Simulation summary

Calculations on CuGe₃P₄ in Pmn2₁, orthorhombic with r2SCAN yield a R at λ = 450 nm of 46 %, a R at λ = 550 nm of 42 %, a R at λ = 633 nm of 38 % and a R at λ = 650 nm of 37 %.
Calculations on SrCaMg₆ in Amm2, orthorhombic with r2SCAN yield a R at λ = 450 nm of 73 %, a R at λ = 550 nm of 80 %, a R at λ = 633 nm of 82 % and a R at λ = 650 nm of 82 %.
With r2SCAN, we obtain for Fe₂MnGa in I4/mmm, tetragonal a R at λ = 450 nm of 55 %, a R at λ = 550 nm of 55 %, a R at λ = 633 nm of 59 % and a R at λ = 650 nm of 58 %.
Calculations on Re₂C in P6₃/mmc, hexagonal with r2SCAN yield a R at λ = 450 nm of 54 %, a R at λ = 550 nm of 48 %, a R at λ = 633 nm of 46 % and a R at λ = 650 nm of 46 %.